Within transition-state theory on rev-vdW-DF2//r²SCAN+rVV10, bis(tert-butylimido)bis(dimethylamido)molybdenum adsorbed on amorphous HfO2 with 6.7 OH/nm² (cell footprint 2.39 nm²) (remark: not checked against measurements; one patch of a glass that a learned potential made) is found to have an Arrhenius activation energy of molecular desorption at 250 °C of 1.09 eV, a decadic logarithm of the molecular desorption rate constant in s⁻¹ at 150 °C of 10.5 and a decadic logarithm of the molecular desorption rate constant in s⁻¹ at 250 °C of 13.0.